At the r2SCAN+rVV10 level, the band of the Si-O stretch of OH bonded to Hf and Si (one mode per cell) at the reacting site before the step O-HfBr3* + H → O-HfBr2* + HBr (earlier: HfBr4 binds at O-H and loses Br as HBr) on α-cristobalite SiO2(101) with 4.9 single silanols per nm² (1.6 nm² cell) shows a bond length averaged over the stretching bonds of 1.677 Å and a longitudinal interatomic force constant (Cartesian IFC) of the bond of 18.4 eV/Å².